GGA-PBEsol run on Ag1 Cl6 Cs1 Fr1 Ga1 (F-43m) (remark: doubtful) finished: hole effective mass (harmonic mean over directions) = 0.659 mₑ
GGA-PBEsol run on Ca4MgSe5 (R-3m) finished: hole effective mass (harmonic mean over directions) = 0.418 mₑ, modulus of rigidity (Hill average) = 34.65 GPa, Young's modulus (Voigt–Reuss–Hill average) = 85.70 GPa, single-crystal elastic constant C11 = 96.96 GPa, single-crystal elastic constant C12 = 30.50 GPa